In7GaSe8 [R3m, rhombohedral]; HSE06 with spin-orbit coupling; density-of-states mass of the n side's electrons 0.17 mₑ; theoretical excess of its least direct gap over that gap 0.00 eV